{"compound": "zirconium in place of an palladium atom in amorphous Pd80Si20", "system": "mean value over the sites sampled", "method": "RPBE on r2SCAN geometries", "remark": "not checked against measurements; a learned potential made the glass; some hops end in hardly any well; sites were chosen for an easy hop of the host's atom", "barrier to jump into a neighbouring Pd vacancy [eV]": 0.37}